First-principles data

When BaSrAuSi3 (space group Cmme) is calculated with DFT (r2SCAN), the net moment is 0.00 μB per atom.

When Sr5Bi2O2 (space group P4/mmm) is calculated with hybrid DFT (HSE06), the net moment is 0.00 μB per atom.

We ran r2SCAN+rVV10 on NaNdBr4 (space group P-1) (remark: 4f moments left out) and found that its net moment is 0.00 μB per atom.

We ran hybrid DFT (HSE06) on CuHgS2 (space group I-42d) and found that its net moment is 0.14 μB per atom.

When Zr3InC2 (space group P63/mmc) is calculated with DFT (r2SCAN), the net moment is 0.00 μB per atom.

When In7GeIrO8 (space group F-43m) is calculated with r2SCAN+rVV10, the net moment is 0.00 μB per atom.

We ran DFT (r2SCAN) on CaCd4O5 (space group P-6m2) and found that its net moment is 0.00 μB per atom.

We ran vdW-DF-cx on 1T-RhTe2 (space group P-3m1) and found that its net moment is 0.00 μB per atom.

We ran r2SCAN+rVV10 on La4SiO2 (space group Cmcm) (remark: the magnetic order is undecided) and found that its net moment is 0.12 μB per atom.

We ran DFT (r2SCAN) on L12 MgAg3 and found that its net moment is 0.00 μB per atom.

When La2TeBr2 (space group R-3m) is calculated with r2SCAN+rVV10, the net moment is 0.00 μB per atom.

When Nb2W3 (space group I4/mmm) is calculated with r2SCAN+rVV10, the net moment is 0.00 μB per atom.

We ran DFT (r2SCAN) on Ca2SnGeN4 (space group Pmn21) and found that its net moment is 0.00 μB per atom.

We ran hybrid DFT (HSE06) on α-zinc diphosphide and found that its net moment is 0.00 μB per atom.

When Pb2HgO2Cl2 (space group C2/m) is calculated with HSEsol, the net moment is 0.00 μB per atom.

When Sr4SbI5 (space group C2/m) is calculated with r2SCAN+rVV10, the net moment is 0.00 μB per atom.

We ran DFT (r2SCAN) on Cr2Ta2O11 (space group R-3m) and found that its net moment is 0.00 μB per atom.

We ran optB86b-vdW on β-zirconium nitride iodide and found that its net moment is 0.00 μB per atom.

We ran r2SCAN+rVV10 on SrRhAl4 (space group Pmma) and found that its net moment is 0.00 μB per atom.

We ran r2SCAN+U on delafossite AgFeO2 (space group R-3m) and found that its net moment is 0.00 μB per atom.

When Mg4Nb2O9 (space group P-3c1) is calculated with r2SCAN+rVV10, the net moment is 0.00 μB per atom.

We ran DFT (r2SCAN) on Hg2SnSiAs4 (space group I-4) and found that its net moment is 0.00 μB per atom.

We ran r2SCAN+rVV10 on RbPtAg (space group Aem2) and found that its net moment is 0.00 μB per atom.

When Tb2(CN2)3 (space group C2/m) is calculated with rev-vdW-DF2 (remark: 4f moments left out), the net moment is 0.00 μB per atom.